Computed values

Mo4Cr3 in I4/mmm
functional: PET-OMat-S (machine-learned potential)
K0: 234 GPa

RbCrSe2 in R3m
functional: PET-OMat-S (machine-learned potential)
K0: 42 GPa

Pt₂NiCu₉ in P3̄m1
functional: DFT-PBEsol
K0: 193 GPa

Hf₄Ru₃Ir in I4/mmm
functional: DFT-PBEsol
K0: 215 GPa

TiTaNi₂Al₂Si₂ in Pmm2
functional: DFT-HSE06
K0: 140 GPa

CaCo₂B₂N in I4/mmm
functional: DFT-PBEsol
K0: 197 GPa

Pt₂ZnSi₂ in C2/m
functional: DFT-PBEsol
K0: 162 GPa

Ta₅Mo₂ in R3̄m
functional: DFT-PBEsol
K0: 227 GPa

NaBa₂O₆I in Fm3̄m
functional: DFT-PBEsol
K0: 85 GPa

FeIrGa in P-62m
functional: PET-OMat-S (machine-learned potential)
K0: 160 GPa

Hf₂PtSi₂ in P4/mbm
functional: DFT-PBEsol
K0: 186 GPa

IrZnGa in P6̄2m
functional: PET-OMAD-S (machine-learned potential)
K0: 166 GPa